Simulation summary

formula; symmetry; case; method; result
Hf2TaAlC4; Pmmm; -; HSE06; DOS within ~0.2 eV of EF 0.091 states/eV per atom
NbW3Ti2C3; P3m1; -; LDA; DOS within ~0.2 eV of EF 0.457 states/eV per atom
Ta3NbCr2; P4/mmm; on the lattice of Ta3NbMo2; LDA; DOS within ~0.2 eV of EF 1.161 states/eV per atom
NiCo2Si3; P4/mmm; at the lattice parameters of RuCo2Si3; WC; DOS within ~0.2 eV of EF 0.708 states/eV per atom
SrPdRhGe2; I-4m2; -; MS-B86bl; DOS within ~0.2 eV of EF 0.651 states/eV per atom
cobalt sulfarsenide; Pmn21; -; TM; DOS within ~0.2 eV of EF 0.055 states/eV per atom
RuRh3; Cmmm; -; PBEsol; "DOS within ~0.2 eV of EF 1.180 states/eV per atom; mean Fermi speed 5.023 10⁵ m/s; GH 190.0 GPa; VRH-averaged elastic modulus E 473.1 GPa; intraband plasma frequency ωp (isotropic average) 8.900 eV; orientation-averaged ρλ product 3.849 10⁻¹⁶ Ω m²"
SnPtGe; F-43m; at the lattice parameters of SnCoGe; HSE06; "DOS within ~0.2 eV of EF 0.280 states/eV per atom; mean Fermi speed 8.316 10⁵ m/s"
La2SbTe; R-3m; -; LDA; "DOS within ~0.2 eV of EF 0.454 states/eV per atom; mean Fermi speed 5.942 10⁵ m/s"
ZrNb3C2N2; P3m1; at the lattice parameters of TaNb3C2N2; BEEF-vdW; DOS within ~0.2 eV of EF 0.618 states/eV per atom
LaScAl2; P4/mmm; -; r2SCAN+SOC; "DOS within ~0.2 eV of EF 0.520 states/eV per atom; mean Fermi speed 4.281 10⁵ m/s"
rock-salt niobium monocarbide; Fm-3m; +1.8% shear deformation between [110] and [001]; vdW-DF3-opt1; "DOS within ~0.2 eV of EF 0.369 states/eV per atom; mean Fermi speed 7.954 10⁵ m/s; strain energy 1.828 meV atom⁻¹; shear stress component 3.045 GPa"